Computed values

As7K4Li3O42Te7 (space group P3) by r2SCAN+rVV10 => net magnetic moment μ 0.00 μB per atom
K4PdSn4 (space group P42/n) by DFT (PBE) => V/N 37.6 Å³ per atom
chalcopyrite CuBSe2 (space group I-42d) by r2SCAN meta-GGA => net magnetic moment μ 0.00 μB per atom
BiRbSr (space group P4/nmm) by HSE06 hybrid DFT => theoretical smallest direct gap 1.33 eV, density ρ 4.31 g cm⁻³
WMn3B4 (space group Cm) by r2SCAN meta-GGA => density ρ 8.93 g cm⁻³, formation energy with respect to competing phases 38 meV/atom, atomisation energy per atom 5.72 eV atom⁻¹, N(EF) 0.27 per eV per atom
FeMnN4Si2 (space group P21) by r2SCAN meta-GGA => net magnetic moment μ 0.00 μB per atom
La2O2(CO3) (space group C2) by r2SCAN+rVV10 => net magnetic moment μ 0.00 μB per atom
KCu3PdO6 (space group R-3m), double counting: following, kelvin: 600 by PBEsol+DMFT at 600 K, paramagnetic => band gap of the paramagnetic state from DMFT 0.0 eV, m*/m_band (DMFT) 2.7, coefficient of the T-linear electronic heat capacity per formula unit in DMFT 48.0 mJ/(mol K²), max. long-lived local moment mz (DMFT, PM phase) 0.5 Bohr magnetons, largest single-axis instantaneous local moment from dynamical mean-field theory 0.90 Bohr magnetons
C4GeV2W3 (space group P-6m2), non-spin-polarized by r2SCAN meta-GGA => V/N 10.9 Å³ per atom
BaP3 (space group C2/m) by r2SCAN+rVV10 => net magnetic moment μ 0.00 μB per atom
F8PbSn (space group Cmmm) by r2SCAN meta-GGA => density ρ 5.72 g cm⁻³, formation energy with respect to competing phases 8 meV/atom, atomisation energy per atom 3.64 eV atom⁻¹
AgCrF5 (space group C2/c) by r2SCAN meta-GGA => density ρ 4.30 g cm⁻³, formation energy with respect to competing phases 11 meV/atom, atomisation energy per atom 3.87 eV atom⁻¹